[transition-state theory on r²SCAN+rVV10] a-SiO2 with a surface OH coverage of 4.1 per nm², reaction O-H* + CoCp(CO)2 → O-Co(CO)2* + CpH (CoCp(CO)2 = dicarbonyl(cyclopentadienyl)cobalt), 1.45 nm² cell, gas at 10 Pa (remark: not checked against measurements; one patch of a glass that a learned potential made; other bonds change too; the slab has a lower form): Ea for desorption of the gaseous product (Arrhenius, 250 °C) = 0.48 eV, log10 of the pre-exponential of the product desorption step in s⁻¹ at 250 °C = 16.1, lg(k_des/s⁻¹) for gaseous product desorption, T = 250 °C = 11.5